Task: estimate the DFT-r2SCAN result for Sr2YN2 [P-3m1].
Answer: bulk modulus B 48 GPa

Task: estimate the DFT-PBEsol result for Al2WCN2 [P3m1].
Answer: bulk modulus B 250 GPa

Task: estimate the DFT-r2SCAN result for YSc2Se3 [P-3m1].
Answer: bulk modulus B 86 GPa

Q: What does DFT-r2SCAN give for Ba4Al8O15 [P6322]?
A: The bulk modulus B is 94 GPa.

Q: What does r2SCAN+rVV10 give for In3SeS3 [R-3m]?
A: The bulk modulus B is 68 GPa.

Task: estimate the DFT-r2SCAN result for Ru2ZnB2 [Cmmm].
Answer: bulk modulus B 217 GPa

Task: estimate the DFT-r2SCAN result for Si4C4O [P-3m1].
Answer: bulk modulus B 226 GPa

Task: estimate the DFT-r2SCAN result for NbO2 [Pnma].
Answer: bulk modulus B 58 GPa
Experimentally, NbO2 (I41/a) has a bulk modulus of 235 GPa.

Q: What does DFT-r2SCAN give for CsRbPbSi [I41/a]?
A: The bulk modulus B is 13 GPa.

Task: estimate the r2SCAN+U result for MgNiMnF6 [P42nm].
Answer: bulk modulus B 107 GPa

Task: estimate the DFT-r2SCAN result for MnFe2Rh3 [P-3m1].
Answer: bulk modulus B 203 GPa

Q: What does DFT-r2SCAN give for fergusonite LaNbO4?
A: The bulk modulus B is 103 GPa.
As measured, LaNbO4 (C2/c) has a bulk modulus of 111 GPa.